Compound & Case & Functional & Remark & q (stable for all E$_F$ in the 1L-WSe$_2$ gap) [e] \\
\hline
an O vacancy with added F near the interface of amorphous Al2O3 on monolayer WSe2 & 1.7 Å into the amorphous Al2O3 from interface 1 & r2SCAN+rVV10 & one site in one model; shallow levels aren't counted & 1 \\